{"compound": "Ti3CO3", "space_group": "P21/m", "method": "r2SCAN", "absorption of a small sphere in water (400 to 700 nm) [μm²/μm³]": 23, "absorption of a small sphere in water (700 to 1350 nm) [μm²/μm³]": 11}
{"compound": "LaFeGe3", "space_group": "I4mm, no. 107", "method": "r2SCAN", "absorption of a small sphere in water (400 to 700 nm) [μm²/μm³]": 12, "absorption of a small sphere in water (700 to 1350 nm) [μm²/μm³]": 4.1}
{"compound": "PtZn6Ga12", "space_group": "R-3", "method": "r2SCAN", "absorption of a small sphere in water (400 to 700 nm) [μm²/μm³]": 7.1, "absorption of a small sphere in water (700 to 1350 nm) [μm²/μm³]": 2.0}
{"compound": "Pd6PtCu5", "space_group": "P2/m", "method": "r2SCAN", "absorption of a small sphere in water (400 to 700 nm) [μm²/μm³]": 19, "absorption of a small sphere in water (700 to 1350 nm) [μm²/μm³]": 3.7}